Computed values

Formula & Space group & Method & Formation energy [eV/atom] \\
\hline
P2 Ti3 W3 & Fmm2 & PBE & -0.61 \\
Ga1 La1 Pt1 & P$\bar{6}$2m & r2SCAN & -1.10 \\
Cs2 Mn1 O2 & I4/mmm & HSE06 & -1.28 \\
Al1 Br2 Cl1 & P2$_1$/c & r²SCAN+D4 & -1.41 \\